Simulation summary

crystal; space group; system; method; remark; result; expt.
ordered SnS1.5Se0.5; No. 8; 2D sheet, thickness of 2 layers; PBE0@PBE; -; calculated band gap 2.43 eV; -
ordered W0.5Mo0.5Co3; No. 187; -; DFT (PBE); -; "lattice constant a 5.103 Å; lattice constant c 4.087 Å"; -
In2SeS; R3m; sheet, 1 layer; r²SCAN+D3(BJ); doubtful; electron affinity 4.41 eV; -
ordered Sc0.75Al0.25N; No. 166; (11-20)-oriented surface, 7.8 Å thin film; DFT (PBE); -; electron affinity 3.10 eV; -
Hg2ZnSTe2; Imm2; neutral Zn vacancy, 30-atom cell, from the pure elements; DFT (PBEsol); doubtful; formation energy 2.01 eV; -
fluorite-type LaH2; Fm-3m; -; DFT (PBEsol); -; formation energy -0.67 eV per atom; formation enthalpy -48.3 kcal/mol (298 K)
polar orthorhombic ZrO2; -; (100)-oriented surface, 5.3 Å thin film; DFT (PBEsol); -; ionization energy 7.36 eV; -
ScBiSSeTe; -; 2D sheet; HSE06 hybrid DFT; -; "calculated widest gap near the Fermi level 1.232 eV; calculated gap between filled and empty levels 1.232 eV"; -
LaPt2GeSi; No. 25; (010)-oriented surface, 6.5 Å thin film; r2SCAN meta-GGA; doubtful: it includes the strain energy of another functional's geometry; surface energy 1.19 J/m²; -
Sc2AlN3; -; (10-10) film, about 8 Å thick ({211} on the underlying cubic axes); RPBE; -; ionization energy 3.76 eV; -
Hf3CN2; No. 164; point defect S(N), 1 out of 8; DFT (PBE); -; density of states within about 0.4 eV of the Fermi level 0.259 states/eV per atom; -
copper gallium telluride CuGaTe2; No. 166; -; r2SCAN meta-GGA; -; density of states within about 0.4 eV of the Fermi level 0.518 states/eV per atom; -
HfSiC2; R3m; (11-20) surface, 9.8 Å film; DFT (PBE); -; electron affinity 2.88 eV; -
ordered GeS0.5Se0.5; No. 11; 2D sheet, thickness of 2 layers; rev-vdW-DF2; -; cleavage energy 0.48 J/m²; -
InAlO3; R32; neutral O interstitial, 40-atom cell; DFT (PBE); -; largest shift of a host atom 0.728 Å; -
Al2GaP2As; No. 156; (11-20)-oriented surface, 7.8 Å thin film; DFT (PBEsol); -; ionization energy 5.50 eV; -